Computed values

formula & space group & case & functional & remark & result \\
\hline
orthorhombic Hf$_4$AlGeB$_2$ & Amm2 & - & optPBE-vdW & - & DOS near E$_F$ (about ±0.4 eV) 0.568 states/eV per atom \\
tetragonal Pt$_4$Au$_5$ & I4/mmm & point defect H$_{\mathrm{i}}^{×}$, 27-atom cell & DFT-PBEsol & - & DOS near E$_F$ (about ±0.4 eV) 0.699 states/eV per atom \\
tetragonal NbPd$_5$Ag$_2$ & I4/mmm & point defect In$_{\mathrm{Pd}}$ (next to 4 Ag, 2 Nb and 6 Pd), 1 in 20 & optB88-vdW & doubtful: it includes the strain energy of another functional's geometry & ΔE$_{sub}$ 0.0 eV \\
Mo5Al3 & I4/mcm & (001) surface, 11.1 Å film & optB88-vdW & - & DOS near E$_F$ (about ±0.2 eV) 0.732 states/eV per atom \\
monoclinic Mg$_3$Y$_2$Si$_3$N$_8$ & Pm & point defect H$_{\mathrm{i}}^{×}$, 32-atom cell & DFT (LDA) & - & calculated largest gap near E$_F$ 1.621 eV; calculated HOMO-LUMO gap 0.000 eV \\
trigonal HfZrCTe(11$\bar{2}$0) surface & P$\bar{3}$m1 & 8.7 Å film & MACE-MPA-0 (machine-learned potential) & - & surface energy per unit area 1.5 J/m2 \\
triclinic Ca$_2$Ti$_3$PbO$_{10}$ & P$\bar{1}$ & - & DFT-HSE06 & doubtful: it includes the strain energy of another functional's geometry & formation energy referenced to the P$\bar{1}$ phases of CaTi$_2$O$_5$ and CaPb$_2$O$_5$ 2.640 meV/atom \\
Mg3ZnMo4O16 & C2 & - & DFT-r2SCAN & doubtful & harmonic average of the effective mass of holes over crystal directions 2.429 m0 \\
AgHS & Aem2 & sheet, 4 layers & rev-vdW-DF2 & - & average electron effective mass 0.72 m0 \\
monoclinic Na$_2$YScSe$_4$ & P2/m & point defect S$_{\mathrm{Se}}$ (next to 3 Na, 2 Sc and 1 Y), 4.17% S & DFT-HSE06 & - & calculated largest gap near E$_F$ 2.421 eV; calculated HOMO-LUMO gap 2.421 eV \\
Na₂UI₆ & R3̄ & ultrathin sheet, 2 layers & LDA+U & - & net spin moment 0.2 μB per atom \\
orthorhombic Cr$_2$Te$_2$BrI & Pmm2 & isolated sheet, 1 layer & r2SCAN+D3(BJ) & doubtful & vacuum work function 5.8 eV \\
Co4InO8 & F-43m & (001) surface, 4.1 Å film & HSE12 & doubtful: this k-mesh is coarse for a metal & ionization energy 7.7 eV \\
trigonal ordered Sn$_{0.25}$Ge$_{0.3125}$Si$_{0.4375}$ & P3m1 & point defect Pb$_{\mathrm{Si}}$ (site 5 of 7), 1 in 21 & WC & doubtful: it includes the strain energy of another functional's geometry & ΔE$_{sub}$ 0.4 eV \\
monoclinic La$_4$IrSe$_2$S & P2/m & point defect Vac$_{\mathrm{Ir}}^{×}$, 32-atom cell & DFT-r2SCAN & - & average outward breathing displacement of the defect's nearest neighbours 0.118 Å; maximum atomic displacement in the host lattice 0.144 Å \\
trigonal In$_2$AlPSb$_2$ & P3m1 & point defect Vac$_{\mathrm{In}}^{×}$ (site 2 of 4), 48-atom cell & DFT-r2SCAN & - & average outward breathing displacement of the defect's nearest neighbours -0.667 Å; maximum atomic displacement in the host lattice 2.434 Å \\